Simulation summary

RuCo3GeSi3 (R3) | PET-OMat-S (machine-learned potential) | C44: 95.75 GPa | VRH Poisson's ratio: 0.293 | polycrystalline longitudinal sound velocity: 6.506 km s⁻¹ | S-wave velocity of the polycrystalline material: 3.519 km s⁻¹ | Debye characteristic temperature from elastic data: 512.4 K